InGaAlAs3 in Cc was studied in r2SCAN, where its lowest optical phonon at the zone centre (negative if imaginary) equals 55.65 cm⁻¹.
VMo2TaS8 in Pmm2 (+3% [010]/[100] shear strain) was studied in rVV10, where its lowest optical phonon at the zone centre (negative if imaginary) equals 22.22 cm⁻¹.
Ta2TiCo9 in P-3m1 (ε_biax = +3% in the (0001) plane) was studied in PBEsol, where its lowest optical phonon at the zone centre (negative if imaginary) equals 96.22 cm⁻¹.
Sn4S5 in I4/m (ε_biax = +2.4% in the (110) plane) was studied in HSEsol (remark: doubtful: the cells may differ in a second way, such as a distortion that only some of them made, so their differences needn't come from the stated change), where its lowest optical phonon at the zone centre (negative if imaginary) equals -183.9 cm⁻¹.
Ti2AlO in P63/mmc was studied in PBEsol, where its lowest optical phonon at the zone centre (negative if imaginary) equals 109.5 cm⁻¹, its resistivity from phonons at 300 K (in the basal plane) equals 64.28 μΩ cm, its resistivity from phonons at 300 K (along c) equals 157.6 μΩ cm, its electron-phonon coupling constant λ equals 0.657 and its electrons' mean free path at 300 K equals 2.552 nm.
Within r2SCAN, In3Ga2AlAs6 in C222 is found to have a lowest optical phonon at the zone centre (negative if imaginary) of 61.67 cm⁻¹, a mean lattice thermal conductivity at 300 K of 17.75 W/(m K) and a mean lattice thermal conductivity at 300 K with a single isotope of each element of 17.81 W/(m K).
Within r²SCAN+D3(BJ), Al2HfN2 in R-3m (lattice parameters set to Sc2HfN2 values) is found to have a lowest optical phonon at the zone centre (negative if imaginary) of 94.83 cm⁻¹.
CdGa4Bi4Te in R3m (ε_biax = +3% in the (11-20) plane) was studied in PET-OMat-S+D3(BJ) (machine-learned potential), where its lowest optical phonon at the zone centre (negative if imaginary) equals 21.03 cm⁻¹.